{"formula": "Sr2Pb2EuCu3O8", "sg": "P4/mmm", "xc": "DFT (r2SCAN)", "theoretical minimum vertical gap between the valence and conduction bands [eV]": 0.17, "theoretical energy gap including spin-orbit interaction [eV]": 0.09}